Relaxed structures from a DFT study of a Si dangling bond (backed by two O and one Si) near the interface of SiO2 on Si(111)

They can include metastable forms and reference structures, such as a clean host or a free molecule. Learned potentials proposed many of the starting structures, and made any amorphous part.

A reaction's end (H7O85Si182, charge -1), relaxed in r2SCAN:
274
Lattice="11.5491 0 0 0 13.3358 0 -0.2515 0.7446 30.4363" pbc="T T T"
Si 7.599 0.202 0.644
Si 9.527 3.624 0.555
Si 11.423 0.282 0.691
Si 1.94 3.451 0.73
Si 0.016 6.897 0.726
Si 3.737 6.935 0.737
Si 1.838 10.276 0.713
Si 5.595 10.333 0.692
Si 9.573 10.26 0.668
Si 3.766 0.389 0.773
Si 5.656 3.599 0.809
Si 7.602 6.853 0.842
Si 7.577 9.166 1.347
Si 7.63 2.463 1.387
Si 11.443 2.508 1.434
Si 1.834 12.521 1.429
Si 1.881 5.716 1.483
Si 9.595 5.805 1.479
Si 11.477 9.134 1.481
Si 3.737 9.155 1.519
Si 5.659 12.525 1.501
Si 9.527 12.471 1.475
Si 5.643 5.817 1.574
Si 3.802 2.499 1.745
Si 7.632 2.471 3.781
Si 11.458 2.493 3.815
Si 1.859 5.771 3.848
Si 9.573 5.801 3.837
Si 11.464 9.137 3.833
Si 7.605 9.157 3.752
Si 1.834 12.496 3.806
Si 9.534 12.478 3.829
Si 5.671 5.819 3.908
Si 3.76 9.152 3.864
Si 5.678 12.498 3.856
Si 3.778 2.485 4.036
Si 9.542 1.367 4.607
Si 7.629 4.695 4.597
Si 11.476 4.692 4.648
Si 1.837 8.012 4.609
Si 9.523 8.039 4.593
Si 5.699 8.056 4.628
Si 3.748 11.383 4.632
Si 7.607 11.361 4.601
Si 11.464 11.367 4.601
Si 1.812 1.36 4.657
Si 5.73 1.365 4.671
Si 3.765 4.716 4.725
Si 1.824 1.354 7.014
Si 5.719 1.357 7.017
Si 9.547 1.365 6.972
Si 7.632 4.701 6.961
Si 11.478 4.697 6.997
Si 1.846 8.021 6.965
Si 9.537 8.035 6.967
Si 5.705 8.051 6.987
Si 3.761 11.376 6.993
Si 7.621 11.358 6.964
Si 11.466 11.362 6.961
Si 3.772 4.707 7.054
Si 1.832 10.242 7.749
Si 7.636 0.236 7.773
Si 11.45 0.232 7.78
Si 3.77 0.259 7.786
Si 1.841 3.581 7.792
Si 5.719 3.59 7.767
Si 9.546 3.586 7.754
Si 3.776 6.938 7.776
Si 7.617 6.921 7.769
Si 11.47 6.927 7.759
Si 5.694 10.269 7.771
Si 9.545 10.255 7.763
Si 1.853 3.584 10.141
Si 5.735 3.586 10.112
Si 9.557 3.584 10.104
Si -0.058 6.927 10.122
Si 3.786 6.923 10.123
Si 7.626 6.923 10.137
Si 1.835 10.232 10.105
Si 5.706 10.264 10.129
Si 9.558 10.259 10.132
Si 7.634 13.569 10.126
Si 11.45 13.555 10.133
Si 3.778 0.258 10.157
Si -0.084 2.452 10.877
Si 3.805 2.505 10.894
Si 7.651 2.453 10.888
Si 1.869 5.806 10.91
Si 5.697 5.794 10.911
Si 9.569 5.816 10.879
Si -0.084 9.133 10.941
Si 3.774 9.146 10.878
Si 7.635 9.155 10.913
Si 1.841 12.445 10.882
Si 5.709 12.477 10.937
Si 9.529 12.464 10.963
Si 7.676 2.448 13.237
Si -0.062 2.454 13.22
Si 3.829 2.533 13.241
Si 9.584 5.829 13.225
Si 3.776 9.152 13.219
Si 1.838 12.429 13.229
Si 1.9 5.819 13.274
Si 5.698 5.784 13.274
Si -0.09 9.133 13.319
Si 7.641 9.162 13.276
Si 5.713 12.483 13.306
Si 9.507 12.477 13.34
Si 1.909 1.349 13.844
Si -0.039 4.678 13.936
Si 7.677 4.683 13.93
Si 5.703 8.03 13.947
Si 5.733 1.4 14.02
Si 1.878 8.038 14.037
Si 3.779 11.349 14.026
Si 9.587 1.377 14.126
Si 9.522 8.004 14.105
Si -0.109 11.369 14.071
Si 3.784 4.719 14.189
Si 7.596 11.346 14.185
Si 1.986 1.272 16.127
Si -0.036 4.28 16.21
Si 7.706 4.662 16.242
Si 5.7 8.021 16.265
Si 5.737 1.431 16.362
Si 1.954 8.109 16.383
Si 3.78 11.342 16.376
Si 11.387 11.36 16.433
Si 9.606 1.367 16.524
Si 9.437 7.999 16.492
Si 3.778 4.739 16.642
Si 7.536 11.331 16.603
H 0.047 5.774 16.925
Si 3.866 13.561 17.047
Si 1.884 3.355 17.14
Si 1.802 10.317 17.105
Si 0.088 13.612 17.069
Si 5.818 3.653 17.161
Si 7.463 6.785 17.158
Si 7.601 13.624 17.169
Si 9.576 3.616 17.255
Si 3.861 7.05 17.329
Si -0.024 7.347 17.283
Si 5.577 10.131 17.271
Si 9.483 10.189 17.3
H 3.802 13.6 18.527
O 1.562 2.969 18.733
O 6.943 6.482 18.724
O 1.679 10.301 18.745
O 0.548 13.772 18.663
O 7.411 0.521 18.801
O 6.189 3.877 18.771
O 9.791 3.975 18.867
O 4.131 7.455 18.939
O 5.277 9.849 18.898
O 9.543 9.926 18.949
Si 1.207 1.617 19.554
Si 0.167 6.98 19.566
Si 6.601 5.179 19.654
H 1.209 5.96 19.832
Si 4.561 8.741 19.868
O 10.262 6.358 20.046
O 8.006 11.675 20.096
Si 9.569 4.882 20.204
Si 1.661 9.641 20.206
Si 8.032 13.282 20.157
O 2.537 1.069 20.293
O 0.617 8.385 20.295
O 9.536 13.824 20.346
Si 8.934 10.384 20.372
O 7.973 4.923 20.476
O 3.185 9.24 20.566
O 0.135 1.932 20.719
O 5.342 5.381 20.668
O 5.566 8.491 21.142
O 8.03 9.258 21.097
O 1.198 10.787 21.242
Si 10.626 0.944 21.439
O 10.119 10.742 21.389
O 7.202 13.774 21.42
O 10.226 4.238 21.516
O 4.774 1.399 21.554
Si 3.175 1.457 21.713
Si -0.089 11.349 22.024
O -0.178 12.96 21.991
O 2.721 2.955 22.15
Si 6.729 9.181 22.058
Si 5.203 5.526 22.273
Si 6.04 0.886 22.402
O 9.993 1.854 22.629
O 1.366 6.76 22.604
O 6.31 10.656 22.587
O 6.644 6.123 22.682
O 3.94 6.448 22.743
Si 10.455 3.404 22.866
O 2.665 13.768 22.87
H 0.636 7.275 22.952
O 5.131 4.118 23.067
O 0.438 3.428 23.294
O 5.575 13.006 23.332
O 6.63 2.027 23.365
Si 2.008 3.386 23.546
O 7.085 8.439 23.477
O 0.011 10.854 23.547
Si 2.562 6.335 23.613
Si 6.043 11.578 23.884
Si 7.007 6.92 24.025
Si 6.006 3.286 24.137
O 9.699 4.091 24.102
O 2.488 4.803 24.093
Si 2.285 0.705 24.43
O 2.373 2.294 24.681
O 8.406 6.368 24.654
O 0.761 13.61 24.692
O 7.229 4.081 24.801
O 4.826 11.043 24.797
O 7.342 11.748 24.85
O 2.303 10.878 24.941
H 9.868 13.078 24.856
O 2.386 7.164 25.003
Si 0.72 10.588 24.961
Si 8.642 4.8 25.064
O 5.771 6.626 25.055
O 5.037 2.841 25.35
O 0.579 9.023 25.286
O 3.317 13.241 25.38
Si 3.552 11.651 25.587
Si 11.106 13.063 25.631
Si 1.475 7.944 26.088
O 0.016 11.552 26.051
Si 7.543 11.981 26.444
O 9.094 4.672 26.611
Si 5.716 6.263 26.641
O 7.519 13.55 26.823
Si 5.076 3.24 26.918
O 8.946 11.304 26.89
O 10.921 13.975 26.94
O 5.783 4.698 27.025
O 0.35 7.132 26.951
O 7.03 7.018 27.157
O 2.476 8.606 27.177
O 3.762 11.418 27.176
O 4.347 6.79 27.284
O 6.366 11.259 27.254
O 3.611 3.302 27.567
O 5.897 2.114 27.721
O 8.46 2.433 27.79
O 10.919 3.157 27.798
O 10.632 9.374 27.785
O 1.545 1.761 27.912
Si 9.407 3.723 27.889
Si 7.295 1.352 27.952
Si -0.055 1.66 28.04
Si 3.756 8.086 28.027
O 4.908 9.213 28.026
Si 5.026 10.823 28.003
O 9.467 7.052 28.075
Si 10.908 7.785 28.068
Si 9.31 10.273 28.083
O 8.066 9.237 28.228
Si 7.967 7.625 28.288
Si 2.672 2.625 28.686
O 9.206 4.447 29.326
O 7.318 0.725 29.436
O 11.058 1.079 29.48
O 0.01 7.606 29.526
O 3.353 7.699 29.527
O 9.462 11.105 29.454
O 5.072 11.351 29.516
O 3.503 1.57 29.603
O 1.97 3.807 29.566
O 7.274 7.223 29.671
H 1.603 10.974 29.655
H 5.237 4.362 29.763

A reaction's end (H7O85Si182, charge -1), relaxed in r2SCAN:
274
Lattice="11.5491 0 0 0 13.3358 0 -0.2515 0.7446 30.4363" pbc="T T T"
Si 7.593 0.204 0.638
Si 9.527 3.627 0.554
Si 11.421 0.286 0.684
Si 1.943 3.455 0.724
Si 0.019 6.902 0.729
Si 3.737 6.936 0.731
Si 1.836 10.28 0.709
Si 5.592 10.336 0.688
Si 9.573 10.263 0.665
Si 3.766 0.394 0.768
Si 5.657 3.604 0.805
Si 7.603 6.855 0.845
Si 7.576 9.171 1.343
Si 7.629 2.466 1.383
Si 11.445 2.512 1.429
Si 1.832 12.527 1.421
Si 1.882 5.719 1.483
Si 9.597 5.809 1.48
Si 11.477 9.14 1.481
Si 3.735 9.157 1.513
Si 5.656 12.527 1.499
Si 9.524 12.476 1.469
Si 5.643 5.82 1.573
Si 3.803 2.504 1.742
Si 7.602 9.164 3.748
Si 7.63 2.477 3.777
Si 11.457 2.5 3.81
Si 1.859 5.778 3.848
Si 9.573 5.808 3.837
Si 11.463 9.147 3.834
Si 1.831 12.506 3.798
Si 9.531 12.485 3.824
Si 5.669 5.826 3.906
Si 3.758 9.159 3.859
Si 5.674 12.505 3.853
Si 3.776 2.493 4.033
Si 9.54 1.375 4.603
Si 7.626 4.702 4.594
Si 11.475 4.7 4.646
Si 1.835 8.02 4.609
Si 9.52 8.047 4.592
Si 5.696 8.064 4.626
Si 3.742 11.392 4.623
Si 7.604 11.369 4.597
Si 11.462 11.379 4.601
Si 1.809 1.368 4.653
Si 5.728 1.373 4.669
Si 3.764 4.724 4.725
Si 1.82 1.366 7.013
Si 5.715 1.369 7.015
Si 9.541 1.375 6.968
Si 7.627 4.712 6.957
Si 11.474 4.708 6.996
Si 1.842 8.033 6.965
Si 9.533 8.047 6.966
Si 5.7 8.061 6.983
Si 3.752 11.387 6.982
Si 7.616 11.369 6.96
Si 11.46 11.378 6.962
Si 3.769 4.72 7.052
Si 1.825 10.256 7.748
Si 7.631 0.246 7.771
Si 3.766 0.27 7.784
Si 11.444 0.251 7.785
Si 1.837 3.594 7.793
Si 5.714 3.601 7.768
Si 9.54 3.598 7.753
Si 3.771 6.95 7.779
Si 7.613 6.933 7.769
Si 11.465 6.938 7.758
Si 5.683 10.283 7.761
Si 9.539 10.267 7.763
Si 11.447 0.251 10.146
Si 1.847 3.599 10.141
Si 5.727 3.601 10.113
Si 9.547 3.605 10.103
Si -0.065 6.94 10.12
Si 3.777 6.938 10.127
Si 7.619 6.939 10.136
Si 1.824 10.248 10.103
Si 5.692 10.277 10.115
Si 9.548 10.27 10.13
Si 7.628 13.581 10.124
Si 3.774 0.27 10.153
Si 3.796 2.518 10.897
Si 7.643 2.468 10.89
Si 11.455 2.486 10.893
Si 1.859 5.822 10.922
Si 5.69 5.812 10.919
Si 9.56 5.832 10.886
Si 11.455 9.147 10.946
Si 3.76 9.164 10.881
Si 7.616 9.175 10.903
Si 1.834 12.463 10.886
Si 5.702 12.487 10.936
Si 9.524 12.479 10.966
Si -0.085 2.49 13.239
Si 3.814 2.544 13.248
Si 7.663 2.465 13.24
Si 9.587 5.835 13.232
Si 3.759 9.16 13.223
Si 1.829 12.446 13.234
Si 1.88 5.82 13.288
Si 5.689 5.802 13.282
Si -0.098 9.129 13.323
Si 7.631 9.174 13.26
Si 5.708 12.49 13.305
Si 9.505 12.485 13.343
Si 1.882 1.371 13.852
Si 7.669 4.7 13.938
Si 5.718 1.407 14.03
Si -0.052 4.707 14.039
Si 5.693 8.052 13.956
Si 3.769 11.362 14.029
Si 9.572 1.386 14.124
Si 1.868 8.038 14.072
Si 9.498 8.022 14.108
Si 11.432 11.367 14.073
Si 3.772 4.729 14.201
Si 7.588 11.353 14.191
Si 1.926 1.357 16.137
Si 7.709 4.668 16.25
Si 5.684 8.042 16.275
Si 5.721 1.423 16.376
Si -0.009 4.739 16.384
Si 1.875 8.036 16.423
Si 3.743 11.349 16.378
Si 11.38 11.359 16.432
Si 9.61 1.415 16.52
Si 9.479 7.954 16.481
Si 7.553 11.335 16.619
Si 3.776 4.736 16.653
Si 3.8 13.592 17.034
Si 7.464 6.81 17.14
Si 1.773 10.277 17.11
Si 0.069 13.617 17.075
Si 1.809 3.464 17.169
Si 5.817 3.656 17.166
Si 9.634 3.689 17.246
Si -0.059 6.953 17.172
Si 7.612 13.649 17.182
Si 3.842 7.051 17.329
Si 5.561 10.158 17.285
Si 9.493 10.154 17.299
H 3.754 13.624 18.515
O 1.515 2.961 18.732
O 6.967 6.494 18.709
O 1.678 10.333 18.746
O 0.529 13.764 18.668
O 7.428 0.535 18.814
O 6.186 3.895 18.772
O 9.754 3.909 18.888
O 4.168 7.446 18.926
O 5.256 9.863 18.906
O 9.557 9.916 18.948
Si 0.299 6.773 19.527
Si 1.191 1.611 19.558
Si 6.62 5.199 19.647
Si 4.55 8.732 19.866
O 10.313 6.289 20.056
O 0.594 8.317 20.124
O 7.999 11.659 20.062
Si 9.575 4.848 20.212
H 2.477 5.178 20.155
Si 1.625 9.57 20.163
Si 8.035 13.265 20.165
O 2.53 1.066 20.285
H 3.063 4.732 20.28
Si 8.924 10.367 20.361
O 9.537 13.797 20.38
O 7.978 4.932 20.477
O 3.155 9.195 20.541
O 0.133 1.908 20.74
O 5.372 5.418 20.665
O 5.547 8.496 21.149
O 8.008 9.245 21.074
O 1.15 10.671 21.247
O 10.075 10.736 21.413
O 7.192 13.734 21.429
Si 10.643 0.903 21.462
O 4.769 1.369 21.546
O 10.178 4.167 21.534
Si 3.17 1.434 21.711
Si -0.103 11.299 22.024
O -0.143 12.913 21.971
Si 6.722 9.176 22.054
O 2.729 2.926 22.165
Si 5.222 5.537 22.267
Si 6.033 0.867 22.403
O 1.413 6.752 22.555
O 6.31 10.653 22.588
O 10.034 1.796 22.68
O 6.665 6.116 22.688
O 3.968 6.457 22.759
Si 10.456 3.362 22.886
H 0.581 7.092 22.888
O 2.662 13.745 22.869
O 5.142 4.116 23.041
O 0.445 3.447 23.293
O 6.625 2.018 23.355
O 5.567 13 23.35
Si 2.013 3.377 23.55
O 7.095 8.437 23.473
Si 2.576 6.324 23.599
O -0.009 10.839 23.56
Si 6.038 11.568 23.887
Si 7.026 6.919 24.024
Si 6.005 3.284 24.117
O 9.703 4.046 24.129
O 2.509 4.792 24.089
Si 2.276 0.689 24.425
O 2.359 2.278 24.686
O 8.422 6.356 24.653
O 0.751 13.594 24.682
O 7.225 4.075 24.792
O 4.822 11.029 24.801
O 2.296 10.86 24.941
O 7.339 11.736 24.853
H 9.859 13.062 24.864
O 2.37 7.147 24.992
Si 0.711 10.575 24.967
Si 8.642 4.784 25.063
O 5.789 6.63 25.058
O 5.029 2.848 25.331
O 0.567 9.014 25.304
O 3.305 13.226 25.381
Si 3.544 11.637 25.584
Si 11.103 13.052 25.629
Si 1.473 7.93 26.083
O 0.017 11.545 26.06
Si 7.543 11.972 26.445
O 9.077 4.666 26.617
Si 5.727 6.257 26.639
O 7.527 13.541 26.824
Si 5.075 3.238 26.9
O 8.945 11.293 26.891
O 10.925 13.972 26.935
O 5.789 4.691 27.019
O 0.354 7.119 26.96
O 7.039 7.007 27.165
O 2.482 8.591 27.169
O 3.757 11.407 27.175
O 4.358 6.782 27.284
O 6.367 11.255 27.261
O 3.613 3.302 27.56
O 5.895 2.106 27.698
O 8.459 2.425 27.806
O 10.916 3.156 27.794
O 10.636 9.367 27.792
Si 7.291 1.346 27.946
O 1.544 1.763 27.915
Si 9.403 3.719 27.89
Si -0.057 1.659 28.033
Si 3.76 8.077 28.021
O 4.909 9.208 28.032
Si 5.022 10.818 28.001
O 9.473 7.045 28.089
Si 10.914 7.779 28.072
Si 9.313 10.267 28.084
O 8.071 9.23 28.238
Si 7.973 7.618 28.294
Si 2.675 2.629 28.679
O 9.208 4.447 29.328
O 7.299 0.722 29.434
O 11.054 1.081 29.475
O 0.018 7.607 29.531
O 3.353 7.691 29.523
O 9.465 11.105 29.453
O 5.065 11.351 29.514
O 3.507 1.577 29.601
O 1.976 3.813 29.562
O 7.276 7.217 29.677
H 1.6 10.976 29.652
H 5.239 4.368 29.759

A reaction's end (H7O85Si182, charge -1), relaxed in r2SCAN:
274
Lattice="11.5491 0 0 0 13.3358 0 -0.2515 0.7446 30.4363" pbc="T T T"
Si 7.592 0.208 0.647
Si 9.523 3.633 0.565
Si 11.421 0.292 0.686
Si 1.935 3.463 0.738
Si 0.016 6.911 0.735
Si 3.739 6.94 0.736
Si 1.834 10.287 0.712
Si 5.591 10.346 0.689
Si 9.571 10.271 0.665
Si 3.762 0.4 0.779
Si 5.653 3.609 0.813
Si 7.597 6.862 0.84
Si 7.574 9.178 1.342
Si 7.625 2.471 1.39
Si 11.439 2.517 1.439
Si 1.831 12.532 1.431
Si 1.88 5.728 1.489
Si 9.591 5.818 1.48
Si 11.474 9.149 1.484
Si 3.735 9.163 1.512
Si 5.654 12.534 1.507
Si 9.525 12.482 1.472
Si 5.643 5.825 1.58
Si 3.799 2.511 1.75
Si 7.603 9.17 3.748
Si 7.63 2.481 3.784
Si 11.457 2.505 3.818
Si 9.572 5.815 3.837
Si 11.463 9.153 3.837
Si 1.833 12.509 3.808
Si 9.535 12.493 3.826
Si 1.859 5.785 3.852
Si 5.671 5.831 3.912
Si 3.76 9.163 3.86
Si 5.676 12.511 3.86
Si 3.776 2.499 4.041
Si 9.541 1.38 4.609
Si 7.629 4.707 4.598
Si 11.475 4.706 4.647
Si 1.836 8.027 4.61
Si 5.698 8.069 4.627
Si 9.521 8.053 4.593
Si 3.746 11.394 4.631
Si 7.609 11.375 4.596
Si 11.464 11.384 4.606
Si 1.81 1.373 4.66
Si 5.729 1.378 4.673
Si 3.765 4.729 4.729
Si 1.824 1.368 7.018
Si 5.719 1.372 7.018
Si 9.545 1.38 6.974
Si 7.633 4.715 6.962
Si 11.478 4.713 6.997
Si 1.847 8.038 6.967
Si 5.705 8.065 6.984
Si 9.537 8.05 6.967
Si 3.76 11.386 6.994
Si 7.627 11.372 6.959
Si 11.466 11.381 6.966
Si 3.773 4.723 7.056
Si 7.636 0.249 7.771
Si 3.771 0.271 7.788
Si 11.448 0.252 7.787
Si 1.841 3.597 7.791
Si 5.719 3.603 7.767
Si 9.547 3.603 7.755
Si 7.618 6.937 7.768
Si 11.47 6.943 7.759
Si 3.776 6.953 7.777
Si 1.83 10.259 7.75
Si 5.702 10.285 7.76
Si 9.548 10.269 7.765
Si 11.455 0.248 10.147
Si 1.855 3.599 10.139
Si 5.737 3.6 10.11
Si 9.558 3.607 10.105
Si -0.057 6.942 10.122
Si 3.785 6.939 10.124
Si 7.626 6.938 10.137
Si 1.837 10.252 10.106
Si 5.723 10.289 10.113
Si 9.564 10.273 10.133
Si 7.639 13.582 10.124
Si 3.782 0.271 10.156
Si -0.082 2.481 10.887
Si 3.806 2.518 10.891
Si 7.656 2.469 10.884
Si 1.867 5.822 10.91
Si 5.698 5.81 10.907
Si 9.568 5.833 10.883
Si -0.081 9.144 10.948
Si 3.789 9.174 10.853
Si 7.641 9.169 10.911
Si 1.846 12.465 10.885
Si 5.715 12.492 10.931
Si 9.534 12.479 10.966
Si -0.074 2.474 13.229
Si 3.828 2.542 13.24
Si 7.677 2.457 13.232
Si 9.584 5.829 13.231
Si 3.803 9.171 13.186
Si 1.843 12.446 13.234
Si 1.883 5.811 13.275
Si 5.697 5.793 13.266
Si -0.095 9.137 13.331
Si 7.655 9.169 13.274
Si 5.718 12.489 13.298
Si 9.511 12.481 13.344
Si 1.901 1.369 13.842
Si 7.67 4.686 13.929
Si 5.715 8.037 13.925
Si 5.735 1.404 14.011
Si -0.051 4.692 14
Si 1.911 8.054 13.967
Si 3.784 11.361 14.026
Si 9.582 1.381 14.118
Si 9.524 8.008 14.127
Si -0.103 11.371 14.07
Si 3.779 4.728 14.176
Si 7.6 11.349 14.19
Si 1.944 1.335 16.127
Si 7.7 4.66 16.246
Si 5.696 8.039 16.238
Si 5.752 1.432 16.349
Si -0.05 4.612 16.337
Si 2.25 8.272 16.261
Si 3.795 11.396 16.376
Si 11.386 11.361 16.425
Si 9.605 1.382 16.514
Si 9.394 7.951 16.525
Si 3.762 4.719 16.619
Si 7.56 11.318 16.618
H 0.823 7.6 16.669
Si 3.846 13.629 17.032
Si 5.804 3.647 17.141
Si 1.826 10.377 17.107
Si 0.08 13.617 17.065
Si 1.816 3.433 17.152
Si 7.418 6.783 17.153
Si 7.619 13.626 17.174
Si 9.59 3.639 17.254
Si 11.202 6.705 17.263
Si 3.914 7.016 17.312
Si 5.569 10.142 17.278
Si 9.511 10.16 17.317
H 3.803 13.646 18.513
O 1.524 2.996 18.74
O 6.896 6.467 18.716
O 1.672 10.29 18.736
O 0.547 13.781 18.656
O 7.443 0.53 18.805
O 6.127 3.866 18.76
O 9.731 3.891 18.899
O 4.163 7.408 18.92
O 5.25 9.828 18.896
O 9.58 9.948 18.971
Si 1.198 1.629 19.549
Si 0.14 6.755 19.545
Si 6.541 5.164 19.643
H 1.21 5.79 19.885
Si 4.553 8.699 19.857
O 0.608 8.238 20.066
Si 1.623 9.514 20.141
O 7.974 11.664 20.095
Si 9.494 4.774 20.248
O 10.258 6.221 20.174
Si 8.039 13.273 20.164
O 2.544 1.092 20.27
Si 8.908 10.377 20.375
O 9.556 13.767 20.375
O 7.9 4.889 20.471
O 3.146 9.141 20.528
O 0.136 1.904 20.735
O 5.288 5.366 20.666
O 7.995 9.228 21.047
O 5.541 8.469 21.146
O 1.108 10.568 21.243
Si 10.672 0.864 21.449
O 7.209 13.797 21.415
O 4.773 1.405 21.542
O 10.042 10.727 21.453
O 10.054 4.065 21.566
Si 3.174 1.47 21.697
O -0.086 12.874 21.913
Si 6.723 9.147 22.047
Si -0.107 11.264 22.023
O 2.715 2.965 22.137
Si 5.179 5.508 22.273
Si 6.031 0.877 22.392
O 1.379 6.82 22.595
O 6.316 10.617 22.598
O 10.068 1.708 22.704
O 6.631 6.087 22.663
O 3.933 6.445 22.754
O 2.662 13.778 22.85
Si 10.424 3.288 22.912
H 0.586 7.202 22.976
O 5.106 4.101 23.07
O 0.421 3.453 23.25
O 5.565 12.973 23.288
O 6.599 2.003 23.388
O 7.12 8.394 23.448
Si 1.987 3.392 23.527
Si 2.551 6.344 23.615
O -0.001 10.842 23.566
Si 6.04 11.562 23.875
Si 7.03 6.876 23.999
Si 5.976 3.27 24.145
O 2.453 4.81 24.081
O 9.683 3.94 24.178
Si 2.272 0.704 24.409
O 8.433 6.303 24.605
O 2.34 2.295 24.662
O 0.751 13.594 24.667
O 7.201 4.061 24.806
O 4.822 11.041 24.794
O 7.335 11.756 24.844
O 2.3 10.873 24.942
H 9.862 13.065 24.865
O 5.8 6.608 25.044
O 2.377 7.155 25.015
Si 0.718 10.583 24.975
Si 8.631 4.743 25.073
O 0.576 9.021 25.306
O 5.005 2.846 25.362
O 3.309 13.243 25.358
Si 3.549 11.655 25.58
Si 11.106 13.062 25.628
Si 1.473 7.94 26.102
O 0.022 11.556 26.063
Si 7.539 11.984 26.44
O 9.06 4.668 26.629
Si 5.734 6.266 26.634
O 7.515 13.552 26.824
Si 5.072 3.251 26.928
O 8.942 11.305 26.885
O 10.933 13.989 26.927
O 5.789 4.704 27.03
O 0.349 7.13 26.967
O 7.047 7.024 27.146
O 2.478 8.604 27.187
O 6.364 11.261 27.25
O 3.761 11.433 27.17
O 4.365 6.807 27.265
O 3.612 3.325 27.587
O 5.897 2.121 27.721
O 8.464 2.422 27.812
O 10.914 3.167 27.796
O 10.63 9.377 27.787
O 1.547 1.78 27.91
Si 9.399 3.722 27.902
Si 7.289 1.35 27.958
Si -0.053 1.672 28.035
Si 3.765 8.088 28.027
O 4.903 9.227 28.036
Si 5.022 10.836 28.003
O 9.47 7.055 28.095
Si 10.909 7.791 28.079
Si 9.309 10.279 28.082
O 8.066 9.242 28.233
Si 7.969 7.63 28.292
Si 2.668 2.64 28.695
O 9.203 4.45 29.336
O 7.301 0.719 29.44
O 9.461 11.116 29.45
O 11.061 1.088 29.474
O 0.016 7.623 29.535
O 3.369 7.682 29.524
O 5.07 11.372 29.513
O 3.497 1.582 29.609
O 1.961 3.819 29.574
O 7.261 7.228 29.668
H 1.596 10.988 29.655
H 5.234 4.374 29.767
